* N-adsorbed Si(100) (θ = 1.7 N/nm², clean starting surface: p(2×2), buckled dimers), surface unit cell of 1.18 nm²: HSE06//r²SCAN+rVV10 (remark: a rebuilt layer, which a real surface needn't reach; r2SCAN+rVV10 missed its lab check on level shifts) highest occupied level of the slab's upper half (relative to vacuum) -5.32 eV, lowest unoccupied level of the slab's upper half (relative to vacuum) -4.26 eV
* 4H-SiC(112̄0), clean before adsorbing 14.9 H nm⁻², surface unit cell of 1.07 nm²: HSE06//r²SCAN+rVV10 (remark: r2SCAN+rVV10 missed its lab check on level shifts) highest occupied level of the slab's upper half (relative to vacuum) -5.86 eV, lowest unoccupied level of the slab's upper half (relative to vacuum) -1.90 eV
* initially bare wurtzite ZnO(10-10), after replacing 3.0 O per nm² by 2 Br each, 1.34 nm² cell: r²SCAN+rVV10 (remark: a rebuilt layer, which a real surface needn't reach) highest occupied level of the slab's upper half (relative to vacuum) -6.43 eV, lowest unoccupied level of the slab's upper half (relative to vacuum) -4.95 eV
* InP(110) + 16.3 Br/nm² (adsorbed on the bare surface), surface unit cell of 1.47 nm²: r²SCAN+rVV10 (remark: a lower structure may exist; a rebuilt layer, which a real surface needn't reach; this method missed its lab check on level shifts) highest occupied level of the slab's upper half (relative to vacuum) -6.52 eV, lowest unoccupied level of the slab's upper half (relative to vacuum) -5.32 eV